| formula | space group | theory | result |
|---|---|---|---|
| Sc4Cu2In5 intermetallic | P2/m | DFT (r2SCAN) | average volume per atom 20.8 Å³/atom |
| TbN(100)/Ge(100) interface | - | r²SCAN+rVV10 | ideal work of separation 1.11 J/m2; d_min (film–substrate) 1.97 Å; interfacial dipole energy -1.48 eV |
| BaCO3(001)/ZnO(10-10) interface | - | r²SCAN+rVV10 | ideal work of separation 1.11 J/m2; d_min (film–substrate) 2.04 Å; interfacial dipole energy -3.35 eV |
| vertical PbFI/SnS2 heterostructure of monolayers | - | HSE06 with r²SCAN's spin-orbit shift | theoretical bandgap of SnS2 2.46 eV; theoretical bandgap of PbFI 2.77 eV |
| I41/amd BaCu2O2(100) on Fm-3m Ba2MgWO6(111) | - | r²SCAN+rVV10 with HSE06 band edges | valence band lineup (BaCu2O2 measured from Ba2MgWO6) 1.76 eV; conduction band lineup (BaCu2O2 measured from Ba2MgWO6) 0.0511 eV |
| LaSi | Cmcm | DFT (r2SCAN) | maximum local magnetic moment 0.16 Bohr magnetons; net magnetization 0.00 T; abs((N_↑ − N_↓)/(N_↑ + N_↓)) at EF 0.00 %; energy advantage of parallel spin alignment over the best alternative arrangement -14 meV per magnetic atom |
| hexagonal C(0001)/CrN(100) interface | - | r²SCAN+rVV10 | d_min (film–substrate) 3.26 Å; interfacial dipole energy 0.458 eV |
| Pna21 BeSiN2(010) on P42/nmc ZrO2(100) | - | r²SCAN+rVV10 with HSE06 band edges | valence band lineup (BeSiN2 measured from ZrO2) 1.41 eV; conduction band lineup (BeSiN2 measured from ZrO2) 2.22 eV |
| V12CoAl3 | Pmmm | r²SCAN+rVV10 | adhesion energy per unit area on Zn(0001) calculated with r2SCAN+rVV10 3.54 J/m2 |
| TiN(100)/Zr(10-11) interface, lattice match 3 | - | r²SCAN+rVV10 | ideal work of separation 2.93 J/m2; d_min (film–substrate) 2.19 Å; Φ(TiN) − Φ(Zr) -1.03 eV |
| Fddd SrN6(001) on Fd-3m Si(110) | - | r²SCAN+rVV10 | ideal work of separation 0.967 J/m2; d_min (film–substrate) 1.78 Å; interfacial dipole energy -0.136 eV |
| hexagonal Si3N4(10-10) on a Ba2Bi2O5(10-1) substrate, lattice match 2 | - | r²SCAN+rVV10 with HSE06 band edges | valence band lineup (Si3N4 measured from Ba2Bi2O5) 0.603 eV; conduction band lineup (Si3N4 measured from Ba2Bi2O5) 3.67 eV |